Simulation summary

r2SCAN run on NiIr7(110) slab (Fm-3m, No. 225) finished: surface energy γ = 2.88 J m-2
r²SCAN+rVV10 run on Nb5SbSe3 (P2_1/c, No. 14), non-spin-polarized finished: calculated energy gap = 0.00 eV
HSEsol run on Mg17Zn5Ga2Se24 (Pm, No. 6) finished: volume = 25.1 Å3/atom
HSE06 run on TiSi2N4 (R-3) finished: E_form = -1.22 eV atom⁻¹